Calculated properties

Formula; Symmetry; System; Theory; Remark; Result
pristine Rh(111); -; "O atom (in Cl3MoO; bonded to Mo) of the adsorbed product of the step MoOCl4 → MoOCl3* + Cl*, coverage 1.01 per nm²"; r2SCAN on r2SCAN+rVV10 geometries; the product may have lower forms; "ground-state Bader charge of O -0.76 e; Q_Bader of O (final state, incl. core-hole charge) -0.58 e; adsorbate's uptake of Bader electrons in response to core ionisation (overstates the charge transfer) 0.94"
SiO2/4H-SiC(11-20); -; "C atom (bonded to 3 Si at 1.78 to 1.79 Å; 2.1 Å from the defect's centre; 3.5 Å into the 4H-SiC from the interface) at a Si vacancy (charge -3; spin moment 1 μB; 5.3 Å into the 4H-SiC from the interface) in a stack"; r2SCAN ΔSCF on HSE06 geometries; "atoms' shifts narrowly missed their lab check; one small model of the interface; the mean of any spin-split line"; C 1s XPS chemical shift from the mean binding energy in the defect-free 4H-SiC interior -2.95 eV
the gas-phase dissociative ionization e⁻ + SnF4(AsH3) → SnF3(AsH3)⁺ + F + 2 e⁻; -; -; CCSD(T)//ωB97X-D3(BJ); not checked against measurements; thermochemical onset at 0 K 12.39 eV
(101) surface of α-cristobalite SiO2 with 4.9 Q³ silanols/nm²; -; band of the antisymmetric Mo-Cl stretch of Cl bonded to Mo (one mode per cell) at the reacting site after the step O-MoCl4* + H2S → O-MoCl3(SH)* + HCl (earlier: MoCl5 binds at O-H and loses Cl as HCl), 1.6 nm² cell; PBEsol; the product may have lower forms; mean internuclear distance r of the bonds taking part in the stretch 2.277 Å
monoclinic HfO2(-111) hydroxylated to 2.3 bridged and 2.3 terminal OH groups/nm²; -; N atom (bonded to 2 C and Si, and to Hf of the surface) of intact adsorbed SiH3(NMe2), coverage 0.76 per nm²; HSE06 ΔSCF on r2SCAN+rVV10 geometries; not checked against measurements; core-level N 1s binding-energy shift (relative to N bonded to 2 C and Si in gaseous SiH3(NMe2)) -1.00 eV
a free-standing (101) film of 6 cation layers cut from tetragonal (P42/nmc) Hf0.5Zr0.5O2; -; indexed on a 3.6 × 3.6 × 5.2 Å cell, Hf and Zr in alternate planes, with 2 H2O taken up on each face, doped with 1 Sr for Hf and 1 O vacancy per 45 Å² cell, dopants in the middle layers; r2SCAN on r2SCAN+rVV10 geometries; not checked against measurements; solution energy relative to rock-salt SrO and monoclinic HfO2 -0.030 eV per Sr
InGaZnO4; P2/m, No. 10; tin on the indium site adjacent to interstitial oxygen (Sn_{In}–O_{i}), with its cations ordered, on the In site with 6 O neighbours at a mean 2.19 Å, net spin 1 μB at charge 0 and 0 μB at charge -1; HSE06; "one charge is never the lowest (negative U); it has rearranged away from the named sites; the pair isn't bound at some charges; other motions may carry the capture; the carrier changes its orbital on the way; one vibration describes it poorly; such barriers missed their lab check, and real ones can be far lower"; Marcus-theory energy barrier to hole capture, initial charge -1 0.06 eV
vacant Si site near the boundary between Al2O3 and a Si(001) substrate; -; 0.2 Å into the Si from interface 1, the upper (001) face of Si against Al2O3, at a site bonded to 2 O + 2 Si; HISS; "one site in one model; shallow levels aren't counted; includes a wider rearrangement of the stack; its rebonding leaves an atom further out short of a bond"; stable charge state throughout the Si band gap 0.00 e
dissociation of Si2Cl6* into SiCl2SiCl3* and Cl* on the Si-terminated CoSi2(111) surface precovered with 16.1 Si atoms/nm²; -; 1.12 nm² cell; rev-vdW-DF2; -; "d(Si–Cl) at the transition state for the bond being cleaved 2.17 Å; modulus of the imaginary harmonic frequency of the transition structure on a rigid slab 68 cm⁻¹; net charge on the adsorbate at the saddle point (Bader partitioning) -0.37 e; zero-point energy contribution to the forward activation barrier -0.03 eV"
β-Si3N4(0001), bare and reconstructed; -; one impact of a neutral 35 eV Ar atom, incident along the normal, on a line that passes 1.78 Å from N 0.8 Å below the top and 0.46 Å from Si 1.9 Å below the top, slab at 0 K, depths below the host's highest atom, negative above it; r2SCAN molecular dynamics; one trajectory, not a mean; "net potential-energy increase ΔEp after 34.5 fs 16.24 eV; net potential-energy increase ΔEp after 51.3 fs 22.24 eV; net potential-energy increase ΔEp after 68.5 fs 19.68 eV; net potential-energy increase ΔEp after 84.7 fs 19.40 eV; net potential-energy increase ΔEp after 115 fs 13.32 eV; net potential-energy increase ΔEp after 130.1 fs 11.32 eV"
Si(100)-(2×1), with one Cl on each dimer atom; -; "etch step (*Si)SiCl3 + Br(g) → *Si• + SiBrCl3(g) (Br• breaking the last Si-Si back bond; once the site has reacted with 2 Cl2), 1.18 nm² cell"; HSE06-D3(BJ)//r2SCAN+rVV10 with a CCSD(T) cluster correction; "this method missed its lab check on barriers; a lower path may exist; includes the strain of a crowded layer; semilocal DFT tends to lower or remove radicals' barriers; without the halogen atom's spin-orbit coupling"; transition-state energy relative to the separated reactants 0.64 eV
amorphous In-Ga-Zn-O (In:Ga:Zn = 2:3:1); -; "Zn atom (bonded to 6 O; to 5 O without the defect; 2.23 Å from the defect) at an O vacancy (charge +2; the missing O was bonded to 1 In, 2 Ga and 1 Zn; nearest metals In at 2.0 Å, Ga at 2.0 Å, Zn at 2.2 Å, Ga at 2.4 Å and Ga at 3.4 Å)"; HSE06 on r2SCAN geometries; "such values missed their lab check; a learned potential made the glass; includes a lasting rearrangement of the glass; the sign means little, as η is near 1"; nuclear quadrupole coupling constant C_Q of ⁶⁷Zn 11.7 MHz
diffusion of the pair of substitutional B and a vacancy on Si sites in bulk NiSi2; -; -; RPBE; the same calculation in r2SCAN missed its lab check; migration energy 1.34 eV
orthorhombic Pca2_1 Hf0.5Zr0.5O2:La (6.25% of cation sites) with compensating vacancies on 1.56% and additional uncompensated vacancies on 3.12% of the O sites; -; stress-free, one quasi-random Hf15Zr15La2O61 cell, uniform polarization reversal with the polar and spacer layers swapping roles; r2SCAN+rVV10; "not checked against measurements; an electronic state is unsure"; spontaneous polarization Ps (half the switched charge along c) 47.1 μC/cm2
a shorted capacitor of wurtzite ZnO (0001) between Zr(0001) electrodes; -; 8 cation planes thick, hcp Zr strained to fit the film, single domain; PBEsol on r2SCAN+rVV10 geometries; "not checked against measurements; an interface reacted; sensitive to the k-mesh; a band edge is near the Fermi level in r2SCAN+rVV10, so carriers may spill into the film"; Ez in the film (+z along the out-of-plane polarization) -0.2 MV/cm
ScAl; Pm-3m, No. 221; cadmium diffusing by the vacancy mechanism, on Sc's site, paired with a vacancy of Sc; PBEsol on r2SCAN geometries; not checked against measurements; solute–vacancy binding enthalpy at 0 K (positive when the pair is bound) 0.08 eV
porous organosilicate glass (SiCOH) with two methyl groups to three Si (modelled as Si27C18O45H54); -; reaction Si-CH3 + CH3OH → Si-OCH3 + CH4 of one molecule with one Si-CH3 bond, at one 1.84 Å bond picked as typical, with the attacked Si bonded to 3 O and 1 C, and the leaving C to 3 H and 1 Si at angles of 111°, 111° and 111° to the bond, in the product; r2SCAN+rVV10; the glass is a bond-switching model; Si···O separation of the attacked centre and the guest molecule's O 1.62 Å
near-interfacial Zn_i defect in an a-Al2O3/a-InGa3Zn2O8 stack; -; 4.7 Å into the amorphous InGa3Zn2O8 from interface 2, bonded to 5 O at charge +2; HSE06; "one site in one model; shallow levels aren't counted; includes a wider rearrangement of the stack; the defect moves or rebonds away from this site"; charge state stable throughout the band gap of amorphous InGa3Zn2O8 2 e
bixbyite Y2O3; -; calcium on the yttrium site adjacent to germanium on the yttrium site (Ca_{Y}–Ge_{Y}), charge +2, spin 1, on the Y site with 6 O at a mean 2.28 Å and the Y site with 6 O at a mean 2.28 Å, about C1 symmetry, nucleus: Y with 6 O at 2.20 to 2.46 Å, 4.7 Å from the atom with the most spin; PBEsol on HSE06 geometries; the isotropic part lacks core polarization; "isotropic part of the ⁸⁹Y hyperfine tensor 3.39 MHz; Y-89 axial HFCC b (A∥ = a_iso + 2b) 0.07 MHz"
ordered Hf0.5Zr0.5O2; Pc, No. 7; carbon on the oxygen site (C_{O}), on the O site with 1 Hf + 2 Zr neighbours at a mean 2.11 Å, net spin 1 μB at charge +1 and 0 μB at charge 0, in a metastable form at charge +1; DD-r2SCAN; "one charge is never the lowest (negative U); such values missed their lab check"; emission linewidth at 0 K for electron capture by the +1 charge state 0.51 eV
indium zinc oxide (amorphous, 1 In per 1 Zn); -; "Zn atom (bonded to 4 O; 3.83 Å from the defect) at interstitial H (charge +1; as a hydroxyl; nearest metals In at 2.6 Å, In at 2.6 Å, In at 2.8 Å, Zn at 2.9 Å and Zn at 3.1 Å)"; HSE06 on r2SCAN geometries; "such values missed their lab check; a learned potential made the glass"; nuclear quadrupole coupling constant C_Q of ⁶⁷Zn 34.6 MHz
bare Ir(111) surface; -; "band of the C-C stretch of CH bonded to two C and Pt (mixed with the bend of CH bonded to two C and Pt; the 3rd highest in wavenumber of 3 such; one mode per cell) at the reacting site after the step Pt(MeCp)Me3 → C9H15Pt* + H* (Pt(MeCp)Me3 dissociates at a C-H bond of the ring's methyl), 1.0 nm² cell"; PBEsol; "such values missed their lab check in r2SCAN+rVV10; the product may have lower forms"; harmonic normal-mode frequency 950 cm⁻¹
Ru-site Ga in amorphous Ru46W28N26; -; mean over sites; r²SCAN; "not checked against measurements; a learned potential made the glass; only 2 sites gave a value; sites were chosen for an easy hop of the host's atom"; vacancy binding energy, Eb, with a neighbouring Ru vacancy (positive if attractive) 0.29 eV
Si(SiH3)3–Br + HF reaction in water (Si–Br cleavage, cluster model of Si following a halogen etch); -; 4 further explicit waters, etchant at 1 mol/L, associative path; LC-ωPBE-D3(BJ)/SMD//B3LYP-D4; "this method missed its lab check; rough, as its top isn't a saddle"; "activation free energy at 25 °C (largest rise from the reactants or any earlier minimum) 32.6 kJ mol⁻¹; log10(k_Eyring/s⁻¹) per bond at 25 °C with 1 mol/L etchant 7.1"